amorphous phase of In-Ga-Zn-O with 3:1:1 cation stoichiometry, O atom (bonded to 4 In; 3.22 Å from the defect) at interstitial H (charge -1; as a hydroxyl; nearest metals Zn at 2.5 Å, Ga at 2.7 Å, In at 2.7 Å, Zn at 2.7 Å and In at 2.9 Å) / r²SCAN (remark: not checked against measurements; a learned potential made the glass; it may ionize in a larger cell; metals trap two of the electrons, and in HSE06 such forms are almost never as stable as charge +1; without the cell's charged background, about 0.2 eV higher per unit of positive charge; with the core hole its sign may differ) / O 1s XPS binding energy shift (initial-state approximation) referenced to the mean of all O sites in the defect-free film: -0.17 eV / initial-state chemical shift of the O 1s XPS binding energy from the same atom's defect-free value: -0.29 eV
amorphous indium-gallium oxide (1:5 In:Ga), O atom (bonded to 1 In and 2 Ga; 3.32 Å from the defect) at an O vacancy (charge 0; the missing O was bonded to 2 In and 2 Ga; nearest metals Ga at 1.0 Å, Ga at 2.2 Å, In at 2.2 Å, In at 2.8 Å and Ga at 3.2 Å) / r²SCAN (remark: not checked against measurements; a learned potential made the glass; with the core hole its sign may differ) / O 1s XPS binding energy shift (initial-state approximation) referenced to the mean of all O sites in the defect-free film: 0.05 eV / initial-state chemical shift of the O 1s XPS binding energy from the same atom's defect-free value: -0.22 eV
amorphous gallium-zinc oxide (2:1 Ga:Zn), O atom (of a hydroxyl; neighbours Ga at 1.85 Å (which has 4 O), Ga at 2.09 Å (5 O); H at 0.987 Å; 0.99 Å from the defect) at interstitial H (charge +1; as a hydroxyl; nearest metals Ga at 2.3 Å, Ga at 2.4 Å, Ga at 2.6 Å, Zn at 2.6 Å and Zn at 3.0 Å) / r²SCAN (remark: not checked against measurements; a learned potential made the glass; without the cell's charged background, about 0.2 eV higher per unit of positive charge; with the core hole its sign may differ) / O 1s XPS binding energy shift (initial-state approximation) referenced to the mean of all O sites in the defect-free film: 0.40 eV / initial-state chemical shift of the O 1s XPS binding energy from the same atom's defect-free value: 0.62 eV
amorphous In-Ga-Zn oxide (In:Ga:Zn = 1:2:1), O atom (bonded to 2 Ga and 1 Zn; 3.30 Å from the defect) at an O vacancy (charge +2; the missing O was bonded to 1 In, 1 Ga and 1 Zn; nearest metals Zn at 2.4 Å, Ga at 2.8 Å, In at 2.9 Å, Ga at 3.1 Å and Ga at 3.2 Å) / r²SCAN (remark: not checked against measurements; a learned potential made the glass; without the cell's charged background, about 0.2 eV higher per unit of positive charge; with the core hole its sign may differ) / O 1s XPS binding energy shift (initial-state approximation) referenced to the mean of all O sites in the defect-free film: 0.61 eV / initial-state chemical shift of the O 1s XPS binding energy from the same atom's defect-free value: 0.47 eV
amorphous phase of In-Ga-Zn-O with 3:2:1 cation stoichiometry, O atom (bonded to 2 In and 1 Ga; 2.93 Å from the defect) at an O vacancy holding one H (charge -1; as H on metal; the missing O was bonded to 1 In, 1 Ga and 1 Zn; nearest metals In at 1.7 Å, Ga at 1.8 Å, Ga at 2.7 Å, Ga at 3.1 Å and In at 3.7 Å) / r²SCAN (remark: not checked against measurements; a learned potential made the glass; metals trap two of the electrons, and in HSE06 such forms are almost never as stable as charge +1; includes a lasting rearrangement of the glass; without the cell's charged background, about 0.2 eV higher per unit of positive charge; with the core hole its sign may differ) / O 1s XPS binding energy shift (initial-state approximation) referenced to the mean of all O sites in the defect-free film: -0.38 eV / initial-state chemical shift of the O 1s XPS binding energy from the same atom's defect-free value: -0.20 eV
amorphous phase of In-Ga-Zn-O with 1:4:1 cation stoichiometry, O atom (bonded to 2 Ga and 2 Zn; 2.68 Å from the defect) at an O vacancy holding two H (charge +2; as one H on metal and a hydroxyl; the missing O was bonded to 1 In, 1 Ga and 2 Zn; nearest metals Zn at 1.9 Å, Zn at 2.0 Å, Ga at 2.2 Å, In at 2.4 Å and Ga at 3.5 Å) / r²SCAN (remark: not checked against measurements; a learned potential made the glass; the structure isn't a minimum in HSE06; without the cell's charged background, about 0.2 eV higher per unit of positive charge; with the core hole its sign may differ) / O 1s XPS binding energy shift (initial-state approximation) referenced to the mean of all O sites in the defect-free film: 0.34 eV / initial-state chemical shift of the O 1s XPS binding energy from the same atom's defect-free value: 0.27 eV
amorphous InGaZnO4 (a-InGaZnO4), O atom (bonded to 1 In, 1 Ga and 1 Zn; 3.81 Å from the defect) at an O vacancy with one H 2.7 Å away (charge -1; as H on metal; the missing O was bonded to 1 In and 3 Zn; the metals nearest to the vacant site are In at 1.4 Å, Zn at 2.2 Å, Zn at 2.4 Å, Zn at 3.0 Å and In at 3.2 Å) / r²SCAN (remark: not checked against measurements; a learned potential made the glass; metals trap two of the electrons, and in HSE06 such forms are almost never as stable as charge +1; includes a lasting rearrangement of the glass; without the cell's charged background, about 0.2 eV higher per unit of positive charge; with the core hole its sign may differ) / O 1s XPS binding energy shift (initial-state approximation) referenced to the mean of all O sites in the defect-free film: -0.29 eV / initial-state chemical shift of the O 1s XPS binding energy from the same atom's defect-free value: -0.35 eV
amorphous indium-gallium oxide (2:1 In:Ga), O atom (bonded to 1 In and 2 Ga; to 2 In and 1 Ga without the defect; 2.70 Å from the defect) at interstitial H (charge -1; as a hydroxyl; nearest metals In at 2.6 Å, In at 2.6 Å, Ga at 2.8 Å, Ga at 2.9 Å and In at 2.9 Å) / r²SCAN (remark: not checked against measurements; a learned potential made the glass; it may ionize in a larger cell; metals trap two of the electrons, and in HSE06 such forms are almost never as stable as charge +1; includes a lasting rearrangement of the glass; without the cell's charged background, about 0.2 eV higher per unit of positive charge; with the core hole its sign may differ) / O 1s XPS binding energy shift (initial-state approximation) referenced to the mean of all O sites in the defect-free film: -0.10 eV / initial-state chemical shift of the O 1s XPS binding energy from the same atom's defect-free value: 0.62 eV
amorphous phase of In-Ga-Zn-O with 10:1:1 cation stoichiometry, O atom (bonded to 3 In and 1 Zn; 2.59 Å from the defect) at an O vacancy (charge 0; the missing O was bonded to 4 In; nearest metals In at 1.5 Å, In at 1.9 Å, In at 2.4 Å, In at 2.6 Å and In at 3.7 Å) / r²SCAN (remark: not checked against measurements; a learned potential made the glass; includes a lasting rearrangement of the glass; with the core hole its sign may differ) / O 1s XPS binding energy shift (initial-state approximation) referenced to the mean of all O sites in the defect-free film: -0.24 eV / initial-state chemical shift of the O 1s XPS binding energy from the same atom's defect-free value: 0.16 eV
amorphous Ga2O3 (a-Ga2O3), O atom (bonded to 3 Ga; 3.09 Å from the defect) at interstitial H (charge -1; as a hydroxyl; nearest metals Ga at 2.4 Å, Ga at 2.4 Å, Ga at 2.5 Å, Ga at 3.0 Å and Ga at 3.2 Å) / r²SCAN (remark: not checked against measurements; a learned potential made the glass; metals trap two of the electrons; without the cell's charged background, about 0.2 eV higher per unit of positive charge; with the core hole its sign may differ) / O 1s XPS binding energy shift (initial-state approximation) referenced to the mean of all O sites in the defect-free film: -0.15 eV / initial-state chemical shift of the O 1s XPS binding energy from the same atom's defect-free value: 0.26 eV
amorphous indium-zinc oxide (2:1 In:Zn), O atom (bonded to 2 In and 2 Zn; 2.81 Å from the defect) at an O vacancy holding one H (charge -1; as H on metal; the missing O was bonded to 2 In and 2 Zn; nearest metals Zn at 2.1 Å, Zn at 2.2 Å, In at 2.5 Å, In at 2.5 Å and In at 3.2 Å) / r²SCAN (remark: not checked against measurements; a learned potential made the glass; the structure isn't a minimum in HSE06; it may ionize in a larger cell; metals trap two of the electrons, and in HSE06 such forms are almost never as stable as charge +1; includes a lasting rearrangement of the glass; without the cell's charged background, about 0.2 eV higher per unit of positive charge; with the core hole its sign may differ) / O 1s XPS binding energy shift (initial-state approximation) referenced to the mean of all O sites in the defect-free film: -0.15 eV / initial-state chemical shift of the O 1s XPS binding energy from the same atom's defect-free value: -0.01 eV
amorphous indium-zinc oxide (5:1 In:Zn), O atom (bonded to 2 In and 1 Zn; 3.66 Å from the defect) at interstitial H (charge -1; as H on metal; nearest metals In at 1.9 Å, In at 1.9 Å, In at 3.1 Å, In at 3.3 Å and Zn at 3.4 Å) / r²SCAN (remark: not checked against measurements; a learned potential made the glass; usually not the lowest form at this charge; without the cell's charged background, about 0.2 eV higher per unit of positive charge; with the core hole its sign may differ) / O 1s XPS binding energy shift (initial-state approximation) referenced to the mean of all O sites in the defect-free film: -0.24 eV / initial-state chemical shift of the O 1s XPS binding energy from the same atom's defect-free value: -0.03 eV